First-principles data

According to a mean-field microkinetic model on optB88-vdW//rev-vdW-DF2 (worse than guessing on published processes), thermal atomic layer deposition of Mo on Mo(110) using Mo((CH3)3CN)2Cl2 followed by O3 (doses: 10 Pa for 2 s then 100 Pa for 10 s, with 5 s purges) (remark: this model missed its lab check; the model has no sink for the precursor's carbon, so any that stays limits growth; saturation is unsure, as dense layers rebuild the surface; no growth of Mo, with solid MoO2 favoured; that may be false, as this functional puts deposition too far uphill) has a net Mo growth per cycle (300 °C) of 0.00 atoms/nm² and a net Mo growth per cycle (400 °C) of 0.00 atoms/nm².